Task: estimate the transition-state theory on r²SCAN+rVV10 (no better than guessing on published processes) result for the initial uptake of TaCl5 after the inhibitor (dimethylamino)trimethylsilane (100 Pa; a full layer wherever it stays) on clean molybdenum (110) versus OH-terminated amorphous SiO2 (4.1 OH/nm²) (precursor at 10 Pa) (remark: this method missed its lab check on sticking probabilities; first steps on ideal surfaces, not a film's selectivity; one patch of a glass that a learned potential made; the slab has a lower form; this approach missed its lab check on selectivity; uptake on Mo(110) may be too high).
Answer: log10 of the uptake rate on Mo(110) over that on SiO2 (250 °C) 13.7

Task: estimate the transition-state theory on r²SCAN+rVV10 result for the reaction N-H* + Ru(EtCp)(dmpd) → N-Ru(EtCp)* + Hdmpd (Ru(EtCp)(dmpd) = (2,4-dimethylpentadienyl)(ethylcyclopentadienyl)ruthenium) at a full inhibitor layer of acetic acid (bound by AcOH + NH2* → C2H3O2* + NH3; 4.3 per nm²), less one molecule per cell, on amorphous Si3N4 with 4.3 NH2 and 4.3 NH per nm² (1.16 nm² cell, gas at 10 Pa) (remark: not checked against measurements; from a constrained structure, not a true saddle; its edge-sharing tetrahedra may be unusually reactive; one patch of a glass that a learned potential made; the slab has a lower form; with estimated vibrations).
Answer: log10 of the net rate per site in s⁻¹, ignoring competing reactions (150 °C) -27.2, log10 of the net rate per site in s⁻¹, ignoring competing reactions (250 °C) -22.2 and log10 of the net rate per site in s⁻¹, ignoring competing reactions (350 °C) -18.7

Task: estimate the scalar-relativistic r²SCAN result for an isolated neutral Ti–Mo atom pair (lowest electronic state found, the interaction energy over the bare nuclei's repulsion) (remark: not checked against measurements; r2SCAN's free Ti atom has a configuration that isn't the lowest in CCSD(T)).
Answer: screening function (1.5 Å apart) 0.000426, screening function (1.6 Å apart) 6.46e-05, screening function (1.8 Å apart) -0.000212 and screening function (2 Å apart) -0.000296

Q: What does HSE give for boron replacing aluminum in wurtzite AlN (neutral)?
A: The distance from B to N (the nearest N) is 1.65 Å, the stretching force constant between B and N (the nearest N) is 2.9 eV/Å², the distance from B to N (the 2nd to 4th nearest N) is 1.69 Å and the stretching force constant between B and N (the 2nd to 4th nearest N) is 0.6 eV/Å².